Computed values

When α-Li3N ((0001) plane strained biaxially by +2.4%, remaining dimensions unchanged) is calculated with TASK, the hole mass (harmonic mean over directions) is 1.438 m_e.